Computed values

Task: estimate the PBEsol+DMFT result for the (001) facet of TiSe$_{2}$ in Fd$\bar{3}$m (5.0 Å thick film).
Answer: largest long-lived d-shell local moment in the paramagnetic state 0.000 Bohr magnetons and maximum instantaneous local moment of a d shell 1.485 Bohr magnetons

Q: What does DFT-PBEsol give for a neutral O vacancy in Zr3AlO in Cmcm (30-atom cell)?
A: The density of electronic states g(E) within roughly 0.4 eV on either side of the Fermi level is 0.718 states/eV per atom.

Task: estimate the DFT-r2SCAN result for a Sb atom occupying a Bi lattice site (Sb$_{Bi}$) (next to 6 Cu) in AuCu$_{5}$Sn$_{4}$Bi$_{2}$ in P3m1 (1/6 substitution).
Answer: length of lattice vector a 4.256 Å, cell parameter along the c axis 15.45 Å, mean distance between the dopant and its 6 nearest neighbours 2.697 Å and relative change in volume per atom -0.602 %

Task: estimate the DFT (LDA) result for the neutral Ba vacancy (V$_{Ba}$) (site 2 of 2) in Ba$_{3}$HfTi$_{2}$O$_{9}$ in P$\bar{3}$m1 (supercell of 30 atoms) (remark: doubtful: the moment doesn't fit the electron count, so bands are partly filled on this k-mesh).
Answer: calculated largest energy gap near the Fermi level 2.237 eV and calculated HOMO-LUMO energy gap ΔE$_{HL}$ 0.000 eV

Q: What does DFT-PBEsol give for neutral Ta on the Nb site (Ta$_{Nb}$) in TaNbW$_{6}$ in Cmmm (relative to the pure elements, supercell of 32 atoms)?
A: The defect formation enthalpy ΔH$_{f}$ is -0.11 eV.

Q: What does DFT-r2SCAN give for Co substituting for Ru in Mg2RuGa in P63/mmc (1 in 8)?
A: The substitution energy E$_{sub}$ is 0.78 eV.

Task: estimate the r2SCAN+rVV10 result for a Ti atom occupying a Bi lattice site (Ti$_{Bi}$) in Bi$_{2}$MoO$_{6}$ in P4$_{2}$/mnm (1/8 substitution) (remark: doubtful: the moment doesn't fit the electron count, so bands are partly filled on this k-mesh).
Answer: total spin moment per cell 0.891 Bohr magnetons and highest spin magnetic moment among all atomic sites 0.255 Bohr magnetons

Task: estimate the DFT (LDA) result for the (101) facet of Sn$_{4}$SbAs$_{2}$ in I$\bar{4}$2m (15.7 Å thick film) (remark: doubtful: it includes the strain energy of another functional's geometry).
Answer: E$_{surf}$ 0.64 J m-2

Task: estimate the DFT-r2SCAN result for ZrTi2AgN (zirconium titanium silver nitride) in P4/mmm.
Answer: length of lattice vector a 4.153 Å and cell parameter along the c axis 4.452 Å

Q: What does HSE06+D3(BJ) give for the neutral P vacancy (V$_{P}$) (next to 1 Al and 3 Ga) in GaAl$_{2}$P$_{3}$ in P3m1 (supercell of 24 atoms) (remark: doubtful: the k-mesh, or the interpolation on it, may be too coarse)?
A: The calculated largest energy gap near the Fermi level is 0.424 eV, the total spin moment per cell is 0.500 Bohr magnetons and the highest spin magnetic moment among all atomic sites is 0.059 Bohr magnetons.

Task: estimate the DFT-HSE06 result for a H atom occupying an O lattice site (H$_{O}$) (site 1 of 2) in CdBi$_{2}$PbO$_{6}$ in R3 (1/24 substitution) (remark: doubtful: the cells may differ in a second way, such as a distortion that only some of them made, so their differences needn't come from the stated change).
Answer: calculated largest energy gap near the Fermi level 1.010 eV and calculated HOMO-LUMO energy gap ΔE$_{HL}$ 1.010 eV

Q: What does DFT-PBEsol give for the (101) surface of Mn5Fe2Ni3 in P4/mmm (11.2 Å film)?
A: The density of electronic states g(E) within roughly 0.2 eV on either side of the Fermi level is 1.045 states/eV per atom, the spin polarisation near the Fermi level is 12.30 % and the highest spin magnetic moment among all atomic sites is 3.727 Bohr magnetons.